α-cristobalite SiO2(101) with 2.4 OSiMe3 and 2.4 OH per nm², C atom (in a molecule with no bond to the surface; bonded to 2 H, O and C) of intact adsorbed EtOH, coverage 0.61 per nm²; HSE06 ΔSCF on r²SCAN+rVV10 geometries (remark: not checked against measurements; one of several forms of this termination); core-level C 1s binding-energy shift (relative to C bonded to 2 H, O and C in gaseous EtOH) -1.11 eV